Simulation summary

Q: What does PET-OMAD-S (machine-learned potential) give for the C_N defect (next to 1 Ti and 5 Zr) in tetragonal ordered Zr0.75Ti0.25N in P4/mmm, No. 123 (on 1 of 16 sublattice sites)?
A: The substitution energy E_sub is 1.8 eV.

Q: What does PBEsol give for Li substituting for Ag (site 1 of 2) in Ag2Cu3Se4 in P-43m (1 in 8)?
A: The substitution energy E_sub is -2.4 eV.

Q: What does optB88-vdW give for the Mo_Ti defect in C54 titanium disilicide (on 1 of 12 sublattice sites) (remark: doubtful: it includes the strain energy of another functional's geometry)?
A: The substitution energy E_sub is 0.4 eV.

Q: What does MACE-MPA-0+D3(BJ) (machine-learned potential) give for the Bi_Cd defect (site 2 of 2) in monoclinic Cd2SeSO8 in Pm, No. 6 (on 1 of 4 sublattice sites)?
A: The substitution energy E_sub is 0.3 eV.